Calculated properties

crystal; system; functional; remark; result
surface step CH2CH* + O* → C2H2* + OH* on the (111) face of platinum; -; rev-vdW-DF2; this method missed its lab check; ΔE‡ from the separately adsorbed reactants 1.21 eV
surface step CCCHCHCHCC* + O* → CCCHCCHCC* + OH* on the (10-15) face of ruthenium; -; r2SCAN+rVV10//rev-vdW-DF2; the same calculation in rev-vdW-DF2 missed its lab check; ΔE‡ from the separately adsorbed reactants 1.52 eV
surface reaction Ta(CH3)3Cl2(ads) + H(ads) → Ta(CH3)2Cl2(ads) + CH4(ads) on N-terminated ε-TaN(10-11); -; rev-vdW-DF2; "this method missed its lab check; a lower path, on which other bonds change too, may exist; a much lower path may exist"; ΔE‡ from the separately adsorbed reactants 1.71 eV
surface step NH2* + O* → NH* + OH* on the (111) face of copper; -; optB88-vdW//rev-vdW-DF2; the same calculation in rev-vdW-DF2 missed its lab check; ΔE‡ from the separately adsorbed reactants 0.78 eV
Si2H6(a) + I(a) → SiH3SiH2(a) + HI(a) on NbSi2(10-12) (Si-terminated); -; optB88-vdW//rev-vdW-DF2; "the same calculation in rev-vdW-DF2 missed its lab check; only an estimate, as no saddle converged"; ΔE‡ from the separately adsorbed reactants 1.25 eV
Rh(CH2CHCHCH2)* + O* → Rh* + CH2CHCHCH2O* on Rh(111); -; optB88-vdW//rev-vdW-DF2; "the same calculation in rev-vdW-DF2 missed its lab check; the saddle is only one stage's, and another may be higher; DFT didn't follow the whole path"; ΔE‡ from the separately adsorbed reactants 1.52 eV
the reaction W(CH3)* + H* → W* + CH4* on Si-terminated tetragonal WSi2(112); -; RPBE//rev-vdW-DF2; "probably too high; only an estimate, as no saddle converged"; ΔE‡ from the separately adsorbed reactants 1.30 eV
HI* + Br* → HBr* + I* on Mo(110) predosed to 6.2 Br per nm²; 1.12 nm² of surface per periodic cell; r2SCAN+rVV10//rev-vdW-DF2; "the same calculation in rev-vdW-DF2 missed its lab check on clean surfaces' barriers; the layer rearranges into a higher form than its reference, and a lower one may exist; the path may rise further; only an estimate, as no saddle converged"; "ΔE‡ from the separately adsorbed reactants 0.98 eV; reverse Ea relative to isolated adsorbed products 0.97 eV"
the reaction Si2H6* + F* → SiH3SiH2* + HF* on Si-terminated tetragonal MoSi2(112); -; rev-vdW-DF2; "this method missed its lab check; a lower path, on which other bonds change too, may exist"; ΔE‡ from the separately adsorbed reactants 1.86 eV
reaction Ti(CH3)Cl3* + Si* → Ti(CH3)Cl2* + SiCl* on Si-terminated C54-TiSi2(111); -; RPBE//rev-vdW-DF2; "the surface itself rearranges; the barrier may be too low, as DFT didn't follow the whole path"; ΔE‡ from the separately adsorbed reactants 0.69 eV
conversion of adsorbed RhCl(PF3)2 and adsorbed AlI3 into adsorbed Rh(PF3)2 and adsorbed AlClI3 on Al/Rh-terminated RhAl(110); -; r2SCAN+rVV10//rev-vdW-DF2; "the same calculation in rev-vdW-DF2 missed its lab check; only an estimate, as no saddle converged; further bonds break past the saddle"; ΔE‡ from the separately adsorbed reactants 0.33 eV
reaction Co(acac)3* + H* → Co(acac)2* + Hacac* on Al/Co-terminated CoAl(110); Hacac: acetylacetone (enol), acac: acetylacetonate; optB88-vdW//rev-vdW-DF2; "the same calculation in rev-vdW-DF2 missed its lab check; a lower minimum lies just before the saddle; DFT didn't follow the whole path"; ΔE‡ from the separately adsorbed reactants 1.60 eV
reaction of adsorbed AlH3F with adsorbed TiF3 to give adsorbed TiHF3 and adsorbed AlH2F on Al-terminated γ-TiAl(110); -; optB88-vdW//rev-vdW-DF2; "the same calculation in rev-vdW-DF2 missed its lab check; a bond is so stretched that an adsorbate may be little more than its pieces; the barrier may be far too high, as the path may not begin at the reactant's lowest pose; the path may not begin at the reactant's pose"; ΔE‡ from the separately adsorbed reactants 0.70 eV
elementary step Al(CH3)2ClI* + TaI4* → Ta(CH3)I4* + Al(CH3)ClI* on Al-terminated Al3Ta(110); -; optB88-vdW//rev-vdW-DF2; "the same calculation in rev-vdW-DF2 missed its lab check; only an estimate, as no saddle converged"; ΔE‡ from the separately adsorbed reactants 2.01 eV
elementary step Al(CH3)2* + RuF5* → Al(CH3)2F* + RuF4* on Al-terminated RuAl(100); -; r2SCAN+rVV10//rev-vdW-DF2; "the same calculation in rev-vdW-DF2 missed its lab check; a lower minimum lies just before the saddle"; ΔE‡ from the separately adsorbed reactants 0.38 eV
the reaction CoCl2* + Si* → CoCl* + SiCl* on Si-terminated CoSi2(111); -; optB88-vdW//rev-vdW-DF2; the same calculation in rev-vdW-DF2 missed its lab check; ΔE‡ from the separately adsorbed reactants 0.41 eV
Ti(C2H5)I3(a) + H(a) → TiI3(a) + C2H6(a) on Al3Ti(110) (Al-terminated); -; RPBE//rev-vdW-DF2; -; ΔE‡ from the separately adsorbed reactants 0.68 eV
surface step CH3C* + O* → CH2C* + OH* on the (211) face of iridium; -; rev-vdW-DF2; this method missed its lab check; ΔE‡ from the separately adsorbed reactants 1.31 eV
the reaction NH3* + I* → NH2* + HI* on Ru/Si-terminated CsCl-type RuSi(110); -; r2SCAN+rVV10//rev-vdW-DF2; the same calculation in rev-vdW-DF2 missed its lab check; ΔE‡ from the separately adsorbed reactants 1.98 eV
reaction Ni(EtCp)* + O* → Ni* + cyclo[C(CH2CH3)(O)CHCHCHCH]* on Ni(111); -; r2SCAN+rVV10//rev-vdW-DF2; "the same calculation in rev-vdW-DF2 missed its lab check; close to its periodic image, so may depend on the cell's size; DFT didn't follow the whole path"; ΔE‡ from the separately adsorbed reactants 1.87 eV
the reaction Al(CH3)2* + WBr5* → Al(CH3)2Br* + WBr4* on W(110); -; rev-vdW-DF2; "this method missed its lab check; close to its periodic image, so may depend on the cell's size; only an estimate, as no saddle converged; a reactant or product has no intact minimum; the top lies below the separated reactants or products"; ΔE‡ from the separately adsorbed reactants -0.27 eV
the reaction Al(C2H5)3* + CuCl* → Al(C2H5)3Cl* + Cu* on Al-terminated θ-CuAl2(001); -; optB88-vdW//rev-vdW-DF2; "the same calculation in rev-vdW-DF2 missed its lab check; further bonds break past the saddle"; ΔE‡ from the separately adsorbed reactants 0.43 eV
reaction Mo((CH3)3CNH)(NH)* + H* → Mo(NH)* + (CH3)3CNH2* on Mo/N-terminated β-Mo2N(001); -; optB88-vdW//rev-vdW-DF2; "the same calculation in rev-vdW-DF2 missed its lab check; only an estimate, as no saddle converged"; ΔE‡ from the separately adsorbed reactants 2.22 eV
the reaction Ni(CH2CHCH2)* + H* → Ni* + CH3CHCH2* on Si-terminated NiSi2(111); -; RPBE//rev-vdW-DF2; "the saddle is only one stage's, and another may be higher; DFT didn't follow the whole path"; ΔE‡ from the separately adsorbed reactants 2.07 eV